wet-etch step in which H3PO4 and H3O⁺ in water jointly break the Si-O bond of the SiO2 cluster model Si(OSiH3)(OH)2-OSiH3, explicit solvation by 3 extra waters, 1 molar etchant in preassociated form, associative channel
functional: ωB97M-V/SMD//B3LYP-D4
remark: this method missed its lab check; in ωB97M-V/SMD it lies below a neighboring minimum, so is no barrier from that side
ΔG(TS3, Si–O cleavage) vs. separated reactants at 25 °C: 72.4 kJ mol⁻¹

amorphous In-Zn oxide (In:Zn = 1:5), O atom (neighbours Zn at 1.91 Å (which has 4 O), Zn at 1.93 Å (4 O), In at 2.02 Å (5 O)), defect-free, quenched sample 6
functional: HSE06 ΔSCF on r2SCAN geometries
remark: not checked against measurements; a learned potential made the glass
O 1s XPS binding energy shift vs. the mean over O atoms in the defect-free film: -0.59 eV

hexagonal TaN [P-62m, no. 189], decohesion between adjacent (0001) planes, ε polymorph, split-plane cleavage (one layer's atoms shared across the two surfaces), one face N-terminated, the other exposing Ta and N
functional: PBEsol on rescaled r2SCAN geometries
remark: not checked against measurements; may be of another magnetic state; this cut was chosen for its relaxed work, and a flat one may break fewer bonds
sum of the unrelaxed surface energies of the two cleavage faces (γ1 + γ2): 8.32 J m-2
rigid-block cohesive strength estimated at the separation of maximum traction in r2SCAN: 64.7 GPa

Na_Zr in a-Ni50Zr50, averaged over the different sites
functional: PBEsol on r2SCAN geometries
remark: not checked against measurements; a learned potential made the glass; only 2 sites gave a value
E_sub (vs. bulk Na and bulk Zr): 2.04 eV

Pb2ZrTiO6 [R3m], Er on Pb's site, on the 3a site with 9 O neighbours at a mean 2.77 Å, with the pure elements as reservoirs
functional: r2SCAN with HSE06 band edges
remark: the guest's 4f shell is frozen; not checked against measurements
defect formation energy at mid-gap: -5.31 eV
favoured charge state with the Fermi energy at the middle of the band gap: 1 e

α-quartz SiO2(0001) with 9.7 geminal silanols per nm², reaction O-H* + InMe3 → O-InMe2* + CH4 (first ligand exchange), 1.44 nm² cell
functional: r2SCAN+rVV10
remark: this method missed its lab check on barriers
transition-state energy relative to the adsorbed state: 0.53 eV
apparent activation energy (TS relative to the separated reactants): -0.26 eV
backward barrier from the adsorbed products: 1.99 eV
ΔE‡_overall, largest rise from any state to a subsequent one, desorption step included: 0.53 eV

the aqueous oxidation of the Si-Si bond of Si(SiH3)2F-SiH3 (a cluster model of silicon) by peracetic acid with HF, 3 further explicit waters, etchant at 1 mol/L, its parts already together, multistep oxidation
functional: PBE0-D3(BJ)/SMD//B3LYP-D4
remark: this method missed its lab check; in ωB97M-V/SMD it lies below a neighboring minimum, so is no barrier from that side
ΔG at 25 °C from the separated reactants to the first transition state (Si–O bond formation with hydrogen transfer): 40.9 kJ mol⁻¹

the reaction PtHF5* + H* → PtF5* + H2* on Pt(111)
functional: r2SCAN+rVV10//rev-vdW-DF2
remark: this method puts whole depositions too far uphill
ΔEr (each adsorbed species calculated separately): 0.85 eV